HSE06+SOC gives hexagonal Ba3AsN (P6_3/mmc, No. 194) a undoped carriers of each sign (900 K) of 8e+15 per cm³.